Calculated properties

crystal	space group	case	functional	remark	density of states within about 0.2 eV of the Fermi level [states/eV per atom]	spin polarisation near the Fermi level [%]
MnSbO3	R3m, #160	(0001) in-plane biaxial strain of -3%, no out-of-plane cell relaxation	PBEsol	doubtful	0.185	39.61